DFT results

When orthorhombic Ta2NbPtS8 in Pmm2 is calculated with HSE06+D3(BJ) (remark: without LO-TO splitting), the top optical phonon is 416 cm-1. We ran DFT-LDA on trigonal In3P2Sb in P3m1 and found that its calculated band gap is 0.00 eV. We ran r2SCAN meta-GGA on tetragonal Al3Au2Zn in P4/mmm and found that its calculated band gap is 0.00 eV. When tetragonal Ca2AuAg in P4/mmm is calculated with HISS+SOC (remark: without LO-TO splitting), the top optical phonon is 191 cm-1. We ran r2SCAN meta-GGA on rhombohedral La2InFeO6 in R-3 (remark: not the ground state) and found that its volume is 13.1 Å³/atom. We ran DFT (PBEsol) on Rb2PbI4 in C2/m and found that its mean electron mass is 0.47 m_e. We ran DFT-LDA on monoclinic Y2ScAg3O6 in C2/m and found that its volume is 14.8 Å³/atom. When tetragonal MgLa2Y in P4mm is calculated with rMS-RPBEl, the energy of formation is -0.04 eV/atom. We ran r2SCAN meta-GGA on Hf3NbC2N2 in Cmmm and found that its density of states within about 0.2 eV of the Fermi level is 0.288 states/eV per atom. When hexagonal BaPbSe2 in P6_3/mmc is calculated with DFT-LDA, the calculated band gap is 1.19 eV. We ran DFT (PBEsol) on YScCu2Ga2 in P-3m1 and found that its lowest optical phonon at the zone centre (negative if imaginary) is 82.34 cm⁻¹, its resistivity from phonons at 300 K (in the basal plane) is 25.79 μΩ cm, its resistivity from phonons at 300 K (along c) is 27.22 μΩ cm, its electron-phonon coupling constant λ is 0.359 and its electrons' mean free path at 300 K is 6.731 nm. We ran PET-OMAD-S (machine-learned potential) on Zr6Zn4InSn in I4/mmm and found that its volume is 18.9 Å³/atom. We ran DFT (PBEsol) on BeB2C2 in Pnnm and found that its shear modulus (Hill average) is 111.2 GPa, its Young's modulus (Hill average) is 273.9 GPa, its Poisson's ratio (Hill average) is 0.232, its longitudinal speed of sound in a polycrystal is 11.36 km/s and its transverse speed of sound in a polycrystal is 6.715 km/s. We ran r2SCAN meta-GGA on tetragonal Pt2CuAu in I4/mmm (in the unit cell of Pt2CuZn) and found that its mean distance to the nearest neighbour is 2.646 Å and its mean distance from the Au site to its 12 nearest neighbours is 2.700 Å. When monoclinic Sr2GaSi in C2 is calculated with SG4, the volume is 28.6 Å³/atom. When tetragonal InGaAl2P4 in I-4 is calculated with B1WC, the volume is 21.2 Å³/atom.